Formula; Symmetry; Case; Functional; Result
C2Hf3In MAX phase; -; -; r2SCAN; "phonon-limited resistivity at 300 K along the best direction in r2SCAN 12.66 μΩ cm; ratio of the highest to the lowest resistivity by direction in r2SCAN 5.36; phonon-limited resistivity at 77 K by Ziman's formula 2.58 μΩ cm; rise of the phonon-limited resistivity with temperature at 300 K in r2SCAN 0.397 % per K; Drude lifetime of the electrons at 300 K in r2SCAN 20.3 fs; plasma energy in r2SCAN 3.73 eV"
CoSb2-type P2Rh; -; -; r2SCAN; "lattice thermal conductivity along a at 300 K by the Boltzmann equation in r2SCAN 40.54 W/(m K); lattice thermal conductivity along b at 300 K by the Boltzmann equation in r2SCAN 46.21 W/(m K); lattice thermal conductivity along c at 300 K by the Boltzmann equation in r2SCAN 44.90 W/(m K); free path beyond which half of the heat is carried at 300 K by the Boltzmann equation in r2SCAN 157.3 nm; mean lattice thermal conductivity with one isotope of each element at 300 K by the Boltzmann equation in r2SCAN 43.48 W/(m K); share of the heat-carrying phonons' scattering that is by four-phonon collisions at 300 K by the Boltzmann equation in r2SCAN 1.7 %"
MgSb2Te4; R-3m, #166; (0001) facet; r²SCAN+rVV10; surface energy 0.1 J/m2
GeHfO5Sr; C2/c, #15; -; r²SCAN+rVV10; magnetic moment 0.0 μB/atom